First-principles data

## Sn3O5Te (space group P2/m)
r2SCAN+rVV10 results
volume per atom: 15.7 Å^3/atom

## FeSc2TaS6 (space group P63/mcm)
r2SCAN+rVV10 results
volume per atom: 20.5 Å^3/atom